Calculated properties

crystal & symmetry & theory & lattice constant a [Å] & lattice constant b [Å] & lattice constant c [Å] & density [g/cm³] & mean distance to the nearest neighbour [Å] & β of the conventional cell [°] \\
\hline
ordered K$_{0.5}$Li$_{0.5}$NbO$_{3}$ & C2, no. 5 & r²SCAN & 5.261 & 9.623 & 5.479 & 3.926 & 2.025 & 91.04 \\